Crystal, Symmetry, Method, Birefringence, Refractive index
monoclinic BrF5Pb2Sn, #8, "r2SCAN, of the electrons alone, at long wavelengths", 0.090, 2.034
monoclinic ordered K0.5Na0.5BeF3, #8, "r2SCAN, of the electrons alone, at long wavelengths", 0.007, 1.338
orthorhombic AuKSe, #63, "r2SCAN, of the electrons alone, at long wavelengths", 0.525, 2.203
rhombohedral CsNi2Se3, #166, "r2SCAN, of the electrons alone, at long wavelengths", 1.808, 3.540
CdGeP2S6, R3, "r2SCAN, of the electrons alone, at long wavelengths", 0.118, 2.615
tetragonal F4O3Ta2, #83, "HSE06, of the electrons alone, at long wavelengths", 0.333, 1.662
tetragonal ordered AgIn0.5Al0.5Te2, #82, "r2SCAN, of the electrons alone, at long wavelengths", 0.002, 2.920
monoclinic P4PdS5, #8, "r2SCAN, of the electrons alone, at long wavelengths", 0.307, 2.634
rhombohedral Cl6Cs2GeZn, #160, "r2SCAN, of the electrons alone, at long wavelengths", 0.102, 1.638
tetragonal Br3NbO, #113, "r2SCAN, of the electrons alone, at long wavelengths", 0.017, 2.152
cubic Cl3CsPb, #221, "r2SCAN, of the electrons alone", 0.000, 1.903
orthorhombic La2Se4Sn, #24, "r2SCAN, of the electrons alone, at long wavelengths", 0.157, 3.205